1. LaLuF$_{6}$ (P2/m), cell parameters taken from YLuF$_{6}$: PBE (remark: doubtful) lowest optical phonon at the zone centre (negative if imaginary) -168.2 cm⁻¹